Pt3PdS8 (R-3m), two-dimensional structure, 1-layer slab by HSE06+D3 => cleavage energy 0.30 J/m²
CaMgGa2 (P4/mmm), Al substituting for Ga (Al_Ga), 1 in every 16 substituted by DFT-PBEsol => density of states within about 0.4 eV of the Fermi level 0.336 states/eV per atom
distrontium cuprate (Immm), Sb substituting for Cu (Sb_Cu), 1 in every 5 substituted by DFT-r2SCAN => lattice constant a 3.541 Å, lattice constant b 3.981 Å, lattice constant c 12.72 Å, mean distance from the doped site to its 4 nearest neighbours 2.049 Å, change in volume per atom 3.328 %
Ge2Si2C (Imm2) by DFT-PBEsol => lowest optical phonon at the zone centre (negative if imaginary) 70.90 cm⁻¹
PdCuIn4 (I422) by DFT-PBEsol => formation energy -0.23 eV per atom
CdHg3ZnTe5 (R3m), (11-20) surface, 4.5 Å film by r2SCAN+D3(BJ) => electron affinity 3.49 eV
titanium monosilicide (Cmmm), (1 0 0) facet, d_slab = 5.4 Å by DFT-HSE06 => density of states within about 0.2 eV of the Fermi level 0.423 states/eV per atom
Mn6CoPt (P4/mmm), neutral missing Mn atom (V_Mn) (next to 2 Co, 8 Mn and 2 Pt), relative to the pure elements, supercell of 32 atoms by DFT-PBEsol (remark: doubtful: the cells may be in different spin or electronic states, so their differences needn't come from the stated change) => formation energy 3.03 eV
PdAl4Si (I41/amd), (1 1 0) facet, d_slab = 10.5 Å by DFT-HSE06 (remark: doubtful: it includes the strain energy of another functional's geometry) => surface energy 1.15 J/m²
Zr3Ti3Ge2Si (P31m) by TM => density of states within about 0.4 eV of the Fermi level 0.700 states/eV per atom
BaCa4Zn (P4/mmm), (110) surface, 10.8 Å film by DFT (LDA) => work function 2.79 eV
Zr3Ru2Si4 (C2/m), neutral missing Si atom (V_Si) (9-fold site), 27-atom simulation cell by DFT-r2SCAN => density of states within about 0.4 eV of the Fermi level 0.504 states/eV per atom
Fe7Co2Al3 (Immm) by DFT-PBEsol => net magnetic moment 1.37 μB per atom
Mg3Y3PtGa2 (P31m), neutral missing Y atom (V_Y), 27-atom simulation cell by DFT-r2SCAN => mean outward shift of the defect site's first shell of neighbours -0.024 Å, largest shift of a host atom 0.276 Å
L12 Fe3Pt, Mg substituting for Pt (Mg_Pt), 1 in every 8 substituted by DFT-PBEsol => density of states within about 0.4 eV of the Fermi level 1.226 states/eV per atom, spin polarisation near the Fermi level -26.69 %, net spin moment of the cell 63.31 μB, largest spin moment on one atom 2.620 μB
SrTa4O11 (P6322), Bi substituting for Ta (Bi_Ta) (site 1 of 2), 1 in every 8 substituted by TPSSh => calculated widest gap near the Fermi level 3.175 eV, calculated gap between filled and empty levels 3.175 eV
PbCdSn2Te4 (P2/m), Ga substituting for Pb (Ga_Pb), 1 in every 4 substituted by DFT-HSE06 (remark: doubtful: it includes the strain energy of another functional's geometry) => substitution energy 0.67 eV
alpha-zirconium nitride chloride, two-dimensional structure, 1-layer slab by rVV10 => cleavage energy 0.27 J/m²
full-Heusler HfNi2Sn (Fm-3m), W substituting for Hf, 1 in 8 by DFT (LDA) (remark: doubtful: it includes the strain energy of another functional's geometry) => substitution energy 2.73 eV
La3Pt4Ge2 (C2/m), neutral Ge self-interstitial (Ge_i), 27-atom simulation cell by BLYP => density of states within about 0.4 eV of the Fermi level 0.558 states/eV per atom
Pt8Ge (I4/mmm), (0 0 1) facet, d_slab = 5.9 Å by DFT-PBEsol => surface energy 2.01 J/m²
Y3ZnGa2 (P-3m1), (10-10) facet, d_slab = 12.9 Å by DFT-HSE06 (remark: doubtful: it includes the strain energy of another functional's geometry) => surface energy 1.23 J/m²
Nb3WMn8 (P3m1) by DFT-r2SCAN => lattice constant a 4.758 Å, lattice constant c 7.780 Å
Zn2MnPN4 (Fmm2) by r2SCAN+rVV10 => largest spin moment on one atom 3.451 μB
CsKNa2Te2 (P-3m1), (10-10) facet, d_slab = 13.9 Å by DFT-PBEsol => surface energy 0.49 J/m²
Rb2K2CdP2 (R-3m), (11-20) facet, d_slab = 8.7 Å by DFT-r2SCAN => surface energy 0.30 J/m²
VP2O7 (P1) by DFT-r2SCAN => calculated gap between filled and empty levels 1.850 eV
Ba2VO4 (P21/c), As substituting for O (site 4 of 4), 1 in 16 by DFT-r2SCAN => net spin moment of the cell 3 μB, largest spin moment on one atom 0.742 μB
Zn3S2Se (I-4m2), neutral O in an interstitial position (O_i), relative to the pure elements, supercell of 30 atoms by r2SCAN+D3(BJ)-ATM => formation energy 0.21 eV
Hf3TiNi4Si4 (P-43m) by DFT-PBEsol => formation energy -0.84 eV per atom
TaW6 (I4/mmm), (100) surface, 7.9 Å film by DFT-HSE06 (remark: doubtful: it includes the strain energy of another functional's geometry) => surface energy 4.51 J/m²
chalcopyrite magnesium silicon phosphide (I-42d), Ru substituting for Si (Ru_Si), 1 in every 10 substituted by DFT-HSE06 => calculated widest gap near the Fermi level 1.392 eV, calculated gap between filled and empty levels 1.392 eV [measured: undoped MgSiP2 (chalcopyrite, I-42d): band gap = 2.03 eV (298 K, pseudodirect, E perpendicular to c, photoconductivity)]